Computed values

CaMgP2Ra in Cmc2_1, #36 | HSE06 | computed direct band gap 1.51 eV | computed band gap in the presence of spin-orbit coupling 1.39 eV | computed direct band gap with SOC 1.52 eV
Cl8PbTcTl2 in P-1, #2 | HSE06 | computed direct band gap 2.32 eV
LaAl3(BO3)4 in R32 | HSE06 | computed direct band gap 7.26 eV | computed band gap in the presence of spin-orbit coupling 7.07 eV
EuF3 in P-3m1, #164 | HSE06 | computed direct band gap 5.15 eV
Rb3Sc3USe8 in R-3m | HSE06 | computed direct band gap 2.09 eV
F4InK in Pnma, #62 | HSE06 | computed direct band gap 6.76 eV | computed band gap in the presence of spin-orbit coupling 6.74 eV
AsF5Sr in Pbcm, #57 | r2SCAN | computed direct band gap 5.91 eV
C8H7NO4 in P2_1/c, #14 | r2SCAN+rVV10 | computed direct band gap 3.10 eV
Ba6Ga4O15Sc2 in P2/c, #13 | r2SCAN | computed direct band gap 4.14 eV
Cu2O24P6Ti3V in P1, #1 | HSE06 | computed direct band gap 0.12 eV
Br6KNaPa in P-31c, #163 | HSE06 | computed direct band gap 3.40 eV
Ca2Cs3F9Hg in P-3m1, #164 | r2SCAN | computed direct band gap 4.47 eV | computed band gap in the presence of spin-orbit coupling 4.30 eV
Ag2ErS4Tb in Cmm2, #35 | HSE06 (remark: 4f levels left out) | computed direct band gap 2.22 eV
C5H4CuN2O4 in P2_1/c, #14 | r2SCAN+rVV10 | computed direct band gap 1.21 eV
farringtonite Mg3O8P2 in P2_1/c, #14 | GW (G0W0@r2SCAN) | computed direct band gap 8.98 eV | quasiparticle residue at the top of the valence band 0.82 | spectral weight of the quasiparticle peak at the CBM 0.88
downeyite (O2Se) | GW (G0W0@r2SCAN) | computed direct band gap 6.10 eV | quasiparticle residue at the top of the valence band 0.76 | spectral weight of the quasiparticle peak at the CBM 0.81 | computed band gap in the presence of spin-orbit coupling 5.81 eV | computed direct band gap with SOC 6.09 eV